W(110) (clean surface), reaction Mo(MeCp)(CO)2(NO) → O* + C8H7MoNO2* (Mo(MeCp)(CO)2(NO) = dicarbonyl(methylcyclopentadienyl)(nitrosyl)molybdenum) at a full inhibitor layer of butanethiol (bound by BuSH → C4H9S* + ½ H2; 6.1 per nm²), 1.48 nm² slab cell, gas phase at 10 Pa by transition-state theory on r2SCAN+rVV10 (remark: not checked against measurements; a structure isn't fully relaxed; from a constrained structure, not a true saddle; the inhibitors move aside, over an unknown barrier; with estimated vibrations) -> Arrhenius parameter E_a for the rate constant from the adsorbed state at 250 °C 4.58 eV, log10(A / s⁻¹) for the reaction from the adsorbed state at 250 °C 8.9, lg(k/s⁻¹) for the reaction starting from the adsorbed state, 250 °C -35.3, base-10 logarithm of the reactive sticking coefficient, 250 °C -50.2
hydroxylated monoclinic HfO2(-111) surface with 2.3 terminal and 2.3 bridging OH groups per nm², reaction O-H* + HfCp(NMe2)3 → O-Hf(C5H5)(NMe2)2* + HNMe2 (HfCp(NMe2)3 = (cyclopentadienyl)tris(dimethylamido)hafnium), 1.31 nm² slab cell, gas phase at 10 Pa by transition-state theory on HSE06-D3(BJ)//r2SCAN+rVV10 (remark: r2SCAN+rVV10 missed its lab check on sticking probabilities; a lower path may exist) -> log10 of the net turnover frequency in s⁻¹ at 150 °C, neglecting competing reactions 4.1, log10 of the net turnover frequency in s⁻¹ at 250 °C, neglecting competing reactions 4.1, log10 of the net turnover frequency in s⁻¹ at 350 °C, neglecting competing reactions 4.0, log10 of the net turnover frequency in s⁻¹ at 450 °C, neglecting competing reactions 4.0
clean TiN(100), reaction [C11H19O2]* + Ru(tmm)(CO)3 → [C11H19O2]Ru(tmm)(CO)2* + CO (Ru(tmm)(CO)3 = tricarbonyl(trimethylenemethane)ruthenium) at a full inhibitor layer of 2,2,6,6-tetramethyl-3,5-heptanedione (enol) (bound by Hthd → C11H19O2* + ½ H2; 1.7 per nm²), less one molecule per cell,, 1.78 nm² slab cell, gas phase at 10 Pa by transition-state theory on rev-vdW-DF2//r2SCAN+rVV10 (remark: not checked against measurements; a lower path may exist; a structure isn't fully relaxed; from a constrained structure, not a true saddle; its electronic state is in doubt; the final products' energy is unknown; with estimated vibrations) -> log10 of the net turnover frequency in s⁻¹ at 150 °C, neglecting competing reactions -36.9, log10 of the net turnover frequency in s⁻¹ at 250 °C, neglecting competing reactions -30.4, log10 of the net turnover frequency in s⁻¹ at 350 °C, neglecting competing reactions -25.9
Ru(0001) (clean surface), reaction HfCp(NMe2)3 → Hf(C5H5)(NMe2)2* + NMe2* (HfCp(NMe2)3 = (cyclopentadienyl)tris(dimethylamido)hafnium) at a full inhibitor layer of (dimethylamino)dimethyl(octyl)silane (bound by SiMe2(nOct)(NMe2) → SiC12H28N* + ½ H2; 1.9 per nm²), less one molecule per cell,, 1.57 nm² slab cell, gas phase at 10 Pa by transition-state theory on rev-vdW-DF2//r2SCAN+rVV10 (remark: not checked against measurements; the inhibitors move aside, over an unknown barrier; the reference layer relaxed to a lower form; with estimated vibrations) -> lg(k/s⁻¹) for the reaction starting from the adsorbed state, 250 °C -8.9
Cu(111) (clean surface), (tert-butylimido)tris(dimethylamido)tantalum adsorbed on a full inhibitor layer of aniline (bound by aniline → C6H6N* + ½ H2; 5.4 per nm²), supercell area of 1.48 nm² by r2SCAN+rVV10 -> minimum molecule–inhibitor H–H distance 2.14 Å, Ta height of the precursor above the pristine layer's top heavy atom 4.1 Å, net charge of the adsorbed molecule by Bader charge analysis 0.01 e
amorphous SiO2 film surface with an areal OH density of 4.1/nm², H2O adsorbed on a full inhibitor layer of trimethoxy(phenyl)silane (bound by SiPh(OMe)3 + H* → SiC8H11O2* + CH4O; 2.1 per nm²), supercell area of 1.45 nm² by transition-state theory on ωB97M-V//r2SCAN+rVV10 (remark: r2SCAN+rVV10 missed its lab check on layers' densities and losses; one patch of a glass that a learned potential made; the slab has a lower form) -> Arrhenius E_des for intact molecular desorption at 250 °C 0.59 eV, base-10 logarithm of the rate constant for desorption of the intact molecule in s⁻¹ at 150 °C 9.5, base-10 logarithm of the rate constant for desorption of the intact molecule in s⁻¹ at 250 °C 10.9, base-10 logarithm of the rate constant for desorption of the intact molecule in s⁻¹ at 350 °C 11.8, base-10 logarithm of the rate constant for desorption of the intact molecule in s⁻¹ at 450 °C 12.4